Simulation summary

I-42d CuGaSe2(110) on F-43m AlAs(110) / r²SCAN+rVV10 / valence-band edge of CuGaSe₂ above that of AlAs 0.51 eV
P-4m2 InGaAs2(112) [zincblende (110)] on F-43m BeTe(110) / r²SCAN+rVV10 (remark: not checked against measurements) / valence-band edge of InGaAs₂ above that of BeTe 0.27 eV / conduction-band edge of InGaAs₂ above that of BeTe -1.53 eV
InTaO₄(111̄) (P2/c)/Ag₂BaGeS₄(001) (I4̄2m) / r²SCAN+rVV10 with HSE06 band edges / valence-band edge of InTaO₄ above that of Ag₂BaGeS₄ -3.04 eV / conduction-band edge of InTaO₄ above that of Ag₂BaGeS₄ 0.70 eV
Si(110) (Fd3̄m)/ZnS(110) (F4̄3m) / r²SCAN+rVV10 with dielectric-dependent hybrid r²SCAN band edges / valence-band edge of Si above that of ZnS 2.01 eV [measured: the interface of Si with ZnS: valence band offset = 0.7 eV (in size, (111) face)]
Fm-3m CaF2(110) on Cmce BaB2Se6(001) / r²SCAN+rVV10 with HSE06 band edges / valence-band edge of CaF₂ above that of BaB₂Se₆ -5.27 eV / conduction-band edge of CaF₂ above that of BaB₂Se₆ 1.64 eV
I-42d CuAlTe2(001) on P-4m2 InGaAs2(001) [zincblende (100)], fit 4 / HSE06 (remark: not checked against measurements) / valence-band edge of CuAlTe₂ above that of InGaAs₂ 0.31 eV / conduction-band edge of CuAlTe₂ above that of InGaAs₂ 1.83 eV
ThCu₂P₂(0001) (P3̄m1)/La₂Si₂O₇(001) (P2₁/c) / r²SCAN+rVV10 with HSE06 band edges / valence-band edge of ThCu₂P₂ above that of La₂Si₂O₇ 3.35 eV / conduction-band edge of ThCu₂P₂ above that of La₂Si₂O₇ -3.25 eV
Ga₇Te₁₀(011̄2) (R32)/CdBr₂(0001) (P6₃mc) [4H polytype] / r²SCAN+rVV10 with HSE06 band edges / valence-band edge of Ga₇Te₁₀ above that of CdBr₂ 2.84 eV / conduction-band edge of Ga₇Te₁₀ above that of CdBr₂ 0.44 eV
I4/mcm Ba3TiS5(001) on I4/mmm SnF4(001) / r²SCAN+rVV10 with HSE06 band edges / valence-band edge of Ba₃TiS₅ above that of SnF₄ 5.45 eV / conduction-band edge of Ba₃TiS₅ above that of SnF₄ 2.11 eV
As₂SO₆(001) (P2₁2₁2)/SnO₂(101) (P4₂/mnm) / r²SCAN+rVV10 with HSE06 band edges / valence-band edge of As₂SO₆ above that of SnO₂ 1.02 eV / conduction-band edge of As₂SO₆ above that of SnO₂ 3.89 eV
ZrO₂(100) (Pca2₁)/SiO₂(110) (I4̄2d) / r²SCAN+rVV10 with HSE06 band edges / valence-band edge of ZrO₂ above that of SiO₂ 1.49 eV / conduction-band edge of ZrO₂ above that of SiO₂ -0.84 eV
Li₂CeP₂(101̄1) (P3̄m1)/AlP(100) (F4̄3m) / r²SCAN+rVV10 with HSE06 band edges / valence-band edge of Li₂CeP₂ above that of AlP 0.14 eV / conduction-band edge of Li₂CeP₂ above that of AlP -0.69 eV
ZnF₂(100) (P4₂/mnm)/FeSi(100) (P2₁3) / r²SCAN+rVV10 with HSE06 band edges / valence-band edge of ZnF₂ above that of FeSi -3.50 eV / conduction-band edge of ZnF₂ above that of FeSi 1.20 eV
Ba₃V₂O₈(011̄2) (R3̄m)/SrZrO₃(001) (Pnma) / r²SCAN+rVV10 with HSE06 band edges / valence-band edge of Ba₃V₂O₈ above that of SrZrO₃ -0.43 eV / conduction-band edge of Ba₃V₂O₈ above that of SrZrO₃ -0.39 eV
P-3m1 SrZn2P2(10-11) on I4/mmm Ba2SnO4(001) / r²SCAN+rVV10 with HSE06 band edges / valence-band edge of SrZn₂P₂ above that of Ba₂SnO₄ 3.21 eV / conduction-band edge of SrZn₂P₂ above that of Ba₂SnO₄ 0.23 eV
Cmce BaSiN2(010) on Pmc21 AlGaN2(100) [wurtzite (11-20)] / r²SCAN+rVV10 with HSE06 band edges / valence-band edge of BaSiN₂ above that of AlGaN₂ 2.07 eV / conduction-band edge of BaSiN₂ above that of AlGaN₂ 1.82 eV